| compound | space group | system | method | remark | result |
|---|---|---|---|---|---|
| ScAlSe3 | #156 | two-dimensional (2D) nanosheet, layer number N = 1 | r²SCAN+D3(BJ) | doubtful | ionisation energy 4.59 eV |
| ordered Hf0.5Zr0.5Br4 | #3 | - | LDA | doubtful | hole conductivity effective mass (directional harmonic mean) 1.276 mₑ |